Calculated properties

pristine cobalt (0001) substrate, Ru atom (bonded to 8 C, and to 3 Co of the surface) of intact adsorbed (benzene)(1,3-cyclohexadiene)ruthenium, coverage 1.19 per nm²
functional: r²SCAN+rVV10
remark: partly dissociated, with a bond stretched by over 18%
shortest Ru–C bond: 2.15 angstrom
largest bond length d(Ru–C): 2.44 angstrom
shortest Ru(adsorbate)–Co(surface) bond length: 2.74 angstrom
maximum bond length r_max(Ru–Co_surf): 2.88 angstrom
height above the topmost non-hydrogen atom of the adsorbate-free surface: 2.5 angstrom

(0001) surface of ruthenium with every fcc hollow occupied by one hydrogen atom, Ru atom (in a molecule with no bond to the surface; bonded to 10 C) of intact adsorbed Ru(EtCp)2, coverage 0.99 per nm²
functional: r²SCAN+rVV10
shortest Ru–C bond: 2.18 angstrom
largest bond length d(Ru–C): 2.19 angstrom
height above the topmost non-hydrogen atom of the adsorbate-free surface: 5.1 angstrom